Calculated properties

compound  space group  method  result
MgSiO2(OH)2  P21/c  r2SCAN+rVV10  formation energy -2.24 eV per atom
ScFe2  I4/mmm  r2SCAN meta-GGA  density 5.56 g/cm³; energy above competing phases 182 meV/atom; cohesive energy 4.44 eV/atom; states at Fermi level 0.60 per eV per atom
TlGeI3  R3c  r2SCAN meta-GGA  volume 42.9 Å³ per atom
KSc(CO3)2  R-3  HSE06, of the electrons alone, at long wavelengths  refractive index 1.609; birefringence 0.227
CoO(OH)  Pmn21  r2SCAN meta-GGA  theoretical gap's slope with the logarithm of the volume -2.36 eV; gap's slope with pressure 10.3 meV per GPa; theoretical least direct gap's slope with the logarithm of the volume -2.27 eV
Pa2Rh6B  P-3m1  r2SCAN meta-GGA  density 13.04 g/cm³; energy above competing phases 106 meV/atom; cohesive energy 6.60 eV/atom; states at Fermi level 0.59 per eV per atom
TlScSe2  R-3m  r2SCAN+rVV10  density 6.58 g/cm³; energy above competing phases -45 meV/atom
alpha-NaN3  -  r2SCAN meta-GGA  volume 14.0 Å³ per atom